GaMgPd(010) slab in #62, film 4.2 angstroms in thickness by GAM -> WF 3.94 eV
BrEuH in #129 by DFT-HSE06 -> theoretical widest gap in the density of states around EF 2.199 eV, theoretical occupied-unoccupied gap 2.199 eV, maximum local spin moment 6.827 μ_B
B2 CoFe in Pm-3m by DFT-PBEsol -> mean density of states in a window of roughly ±0.4 eV centred on EF 0.868 states/eV per atom, spin polarisation in the vicinity of the Fermi level -64.79 %, maximum local spin moment 2.764 μ_B [expt.: ordered moment = 3 μB (B2, for Fe, ordered alloy, approximate value, polarised neutron diffraction)]
CN2Nb2W in #187, neutral carbon vacancy (VC), 24 atoms per supercell by SCAN -> mean density of states in a window of roughly ±0.4 eV centred on EF 0.357 states/eV per atom
GdSI in Pmmn by HSEsol -> hole effective mass mh* harmonically averaged over directions 0.848 m₀, maximum local spin moment 7.018 μ_B
Au3Ga2Pd3Sr2 in #12 by MACE-MPA-0 (machine-learned potential) -> cell volume per atom 21.6 Å^3/atom
UPtGa in P-62m by MACE-MPA-0 (machine-learned potential) -> E_f -0.63 eV/atom
Au3Ga4La2Mg in #115, neutral interstitial magnesium (Mg_i), relative to the pure elements, supercell of 30 atoms by AM05 (remark: doubtful: it includes the strain energy of another functional's geometry) -> formation energy E_f 1.92 eV
Bi2S3(0001) slab in #167, film 12.4 angstroms in thickness by r2SCAN+D4 -> E_surf 0.42 J/m^2
Cr4HfMo in #216, substitutional zirconium impurity at the hafnium site (ZrHf), 1/4 substitution by DFT-PBEsol -> mean density of states in a window of roughly ±0.4 eV centred on EF 1.102 states/eV per atom
Ag5In3 in #65 by DFT-PBEsol -> mean density of states in a window of roughly ±0.4 eV centred on EF 0.307 states/eV per atom
Ni2AgIn3 in Cmmm, Zn substituting for Ag, 1 in 6 by DFT-PBEsol -> mean density of states in a window of roughly ±0.4 eV centred on EF 0.448 states/eV per atom
CaN6Sc2Zr3 in #2, substitutional titanium impurity at the zirconium site (TiZr) (site 2 of 2), 1/9 substitution by DFT (LDA) -> mean density of states in a window of roughly ±0.4 eV centred on EF 0.216 states/eV per atom
AlInSc in #187 by DFT-PBEsol -> cell volume per atom 19.9 Å^3/atom
AlV3 in #223, substitutional indium impurity at the aluminum site (In_Al), 12.5% In doping by DFT-PBEsol -> mean density of states in a window of roughly ±0.4 eV centred on EF 1.440 states/eV per atom
Ag3Au5Li3 in #8 by PET-OMAD-S (machine-learned potential) -> arithmetic mean of the Voigt and Reuss shear moduli 34.62 GPa, E_Hill 93.08 GPa, maximum zone-centre phonon frequency ω_max of the modelled cell 340.9 1/cm, formation energy referenced to the C2/m phases of Li3Au8 and Li3Ag8 -26.14 meV atom⁻¹, Poisson's ratio νH in the Hill approximation 0.344, longitudinal sound velocity vl (polycrystalline) 3.400 km s⁻¹
Ba2In3SnZn4 in #21, substitutional cobalt impurity at the zinc site (CoZn) (site 2 of 3), 1/12 substitution by DFT-r2SCAN -> mean density of states in a window of roughly ±0.4 eV centred on EF 0.423 states/eV per atom, spin polarisation in the vicinity of the Fermi level -0.53 %, maximum local spin moment 1.969 μ_B
AsGaIn2P2(010) slab in #8, film 6.1 angstroms in thickness by SCAN+rVV10 (remark: doubtful: it includes the strain energy of another functional's geometry) -> E_surf 0.82 J/m^2
Ba3Ga2In3 in #194, neutral barium vacancy (VBa) (14-fold site), relative to the pure elements, supercell of 32 atoms by optPBE-vdW (remark: doubtful: it includes the strain energy of another functional's geometry) -> formation energy E_f 1.92 eV
Co3FePt(010) slab in #11, film 7.2 angstroms in thickness by PET-OMat-S (machine-learned potential) -> E_surf 2.29 J/m^2
As4BGa4Sb(11-20) slab in #160, film 7.9 angstroms in thickness by DFT-PBEsol -> electron affinity (EA) 4.16 eV
La2O3 in #167 by MS0 -> theoretical widest gap in the density of states around EF 4.383 eV, theoretical occupied-unoccupied gap 4.383 eV [expt.: La2O3 (P-3m1): band gap = 5.4 eV]
O6PbSrTe in #149, neutral hydrogen in an interstitial position (H_i), 27 atoms per supercell by DFT-HSE06 (remark: doubtful: a missing or small moment may come from starting with too little spin, or none) -> theoretical widest gap in the density of states around EF 2.537 eV, theoretical occupied-unoccupied gap 0.000 eV
Ti5Nb3CN7 in Cm, Bi substituting for Ti (site 3 of 4), 1 in 10 by r2SCAN+SOC -> substitutional energy 8.98 eV